[DFT (r2SCAN)] Ti2Ru in P4/mmm: DOS within ~0.2 eV of EF = 0.826 states/eV per atom, Drude ħω_p (rms average over x, y and z) = 4.043 eV, free-carrier plasma energy in the ab plane = 4.396 eV, c-axis unscreened plasma energy = 3.224 eV, ρ0λ averaged over transport directions = 11.31 10⁻¹⁶ Ω m², product of resistivity and electron mean free path in the ab plane = 9.755 10⁻¹⁶ Ω m²
[HSE12s] Sc3CoAl3Sn2 in P-62m, at the lattice parameters of Sc3CoAl3Ge2: theoretical electronic band gap = 0.00 eV
[DFT (PBEsol)] MgCu4P2 in P4_2/mnm: c33 = 179.7 GPa, c44 = 53.31 GPa, Hill-averaged Poisson ratio = 0.328, polycrystalline longitudinal sound velocity = 5.569 km s⁻¹, transverse sound velocity vt of the polycrystalline aggregate = 2.815 km s⁻¹, Debye temperature (elastic) = 396.4 K
[rVV10] aluminum sulfide in C2/m: wavenumber of the lowest-lying optical phonon at the Brillouin zone centre (negative if imaginary) = 66.25 1/cm
[DFT (r2SCAN)] ordered In0.25Ga0.25Al0.5N in R-3m: unit-cell edge length a = 2.999 angstrom, lattice constant c = 29.66 angstrom, ρ = 6.352 g/cm³, average distance from each atom to its closest neighbor = 2.094 angstrom, minimum distance from N to its nearest neighbors = 2.054 angstrom, maximum first-shell N–neighbour separation r_max = 2.267 angstrom
[SG4] CsHTe in P2_1/m: hole conductivity effective mass (directional harmonic mean) = 0.716 m0
[DFT (r2SCAN)] ZrVWSi6 in Fmm2: ρ = 6.433 g/cm³, average distance from each atom to its closest neighbor = 2.577 angstrom, unit-cell edge length a = 4.605 angstrom, b-axis lattice constant = 8.077 angstrom, lattice constant c = 13.73 angstrom, average distance from the Zr site to its 10 nearest neighbors = 2.694 angstrom
[PET-OMat-S+D3(BJ) (machine-learned potential)] Al4PAsSb2 in R3m: c44 = 28.78 GPa, Hill-averaged Poisson ratio = 0.283, empirical Vickers hardness estimate = 4.836 GPa, polycrystalline longitudinal sound velocity = 5.293 km s⁻¹, transverse sound velocity vt of the polycrystalline aggregate = 2.911 km s⁻¹, Debye temperature (elastic) = 329.9 K
[DFT (PBEsol)] GaAu2Sb in R-3m: average volume per atom = 20.3 A^3/atom
[SevenNet-l3i5+D3(BJ) (machine-learned potential)] LaSeO3F in P2_1/m: formation energy from the elements = -2.43 eV/atom
[DFT (r2SCAN)] LuCoC in P4_2/mmc: average volume per atom = 14.2 A^3/atom
[hybrid DFT (HSE06)] YAu2Ge2 in I4/mmm: wavenumber of the lowest-lying optical phonon at the Brillouin zone centre (negative if imaginary) = 34.74 1/cm
[DFT (r2SCAN)] RbTlO2 in R3m (remark: doubtful): hole conductivity effective mass (directional harmonic mean) = 1.805 m0
[MACE-MPA-0+D3(BJ) (machine-learned potential)] Bi3SbO2S4 in Cm (remark: without LO-TO splitting): ω_max(Γ) = 504 1/cm
[SG4] Pt6ZnSb in Fm-3m: formation energy from the elements = -0.30 eV/atom
[DFT (PBEsol)] potassium hexachloroniobate(V) in R-3, P = 8 GPa: theoretical min. direct gap = 1.998 eV